Computed values

Q: What does r2SCAN meta-GGA give for hcp Ru asymmetric 77° GB (9 -5 -4 -3)/(-3 8 -5 -7) with interstitial O (stability rank 22 (of 116 sites, from the most stable down) by ML interatomic potential, 1.09 solute atoms per nm² of area) (remark: not checked against measurements)?
A: The segregation energy E_seg, referenced to the lowest-energy site in bulk Ru (negative means segregation is favorable) is -1.64 eV.